Computed values

1. Lu₂InSn₃O₆ (space group C2/m), biaxially strained by -3% in the (010) plane: PBEsol (remark: without LO-TO splitting) highest-frequency Γ mode without LO–TO splitting 582 cm-1
2. chalcopyrite ZnGeP2 (space group I-42d), +3.6% biaxial strain in the (001) plane, other dimensions held: PBEsol elastic strain energy 25.92 meV/atom, mean in-plane stress σ∥ (positive = tensile) 5.794 GPa
3. MgAg₄P₂ (space group P4₂/mnm): rVV10 (remark: doubtful: it includes the strain energy of another functional's geometry) formation energy from the elements 0.0 eV/atom
4. YTa₂Ru₃ (space group P4/mmm): LAK electronic density of states near the Fermi level (within about 0.2 eV) 0.693 states/eV per atom
5. AlPSiS (space group P3m1): HSE06+D3(BJ) calculated min. direct gap 2.797 eV
6. Nb6Cu3Ag (space group Amm2), -1.5% biaxial strain in the (010) plane: PET-OMat-S (machine-learned potential) elastic strain energy 6.283 meV/atom, mean in-plane stress σ∥ (positive = tensile) -4.175 GPa
7. NbAg2Au2 (space group Cm): PBEsol average volume per atom 17 Å3/atom
8. LaPd₂Sb (space group R3̄m): BEEF-vdW electronic density of states near the Fermi level (within about 0.2 eV) 0.372 states/eV per atom, average Fermi velocity 5.874 10⁵ m/s
9. MgY₃C (space group Pm3̄m), with the lattice vectors of MgY₃O: LDA electronic density of states near the Fermi level (within about 0.2 eV) 1.242 states/eV per atom
10. IrGaS (space group Pmn2₁): PET-OMat-S (machine-learned potential) lowest zone-center optical phonon frequency (negative if imaginary) 96.60 cm-1
11. VRuCoSi₃ (space group R3m): HSE06 electronic density of states near the Fermi level (within about 0.2 eV) 0.382 states/eV per atom, Hill shear modulus 58.38 GPa, modulus of elasticity (Hill average) 159.3 GPa, c11 267.5 GPa, c12 183.9 GPa, c13 132.2 GPa
12. TiZnAl (space group P6̄m2), with the lattice vectors of TiZnGa: HSE06 electronic density of states near the Fermi level (within about 0.2 eV) 0.311 states/eV per atom, average Fermi velocity 4.896 10⁵ m/s
13. Ti2TaC2 (space group C2/c): PBEsol electronic density of states near the Fermi level (within about 0.2 eV) 0.456 states/eV per atom, Hill shear modulus 136.3 GPa, modulus of elasticity (Hill average) 334.5 GPa, Poisson's ratio from the Hill-averaged bulk and shear moduli 0.227, longitudinal wave velocity of the polycrystalline aggregate 6.865 km/s, polycrystalline transverse sound velocity 4.079 km/s
14. zinc-blende ZnSe (space group F-43m), +3% uniaxial strain along [001], other dimensions held: SOGGA (remark: doubtful) mean clamped-ion dielectric constant 7.531, isotropically averaged refractive index n(λ → ∞) 2.744 [measured: unstrained ZnSe (F-43m): refractive index 2.4 (mean value); unstrained ZnSe (zincblende, F-43m): electronic permittivity 6.1]
15. YTaSb (space group P4/nmm): PBEsol bulk modulus B0 115 GPa
16. Ru4RhAl5 (space group P4/mmm): PET-OMat-S (machine-learned potential) Hill shear modulus 99.82 GPa, modulus of elasticity (Hill average) 255.5 GPa, c11 295.8 GPa, c12 141.0 GPa, c13 142.3 GPa, c33 298.9 GPa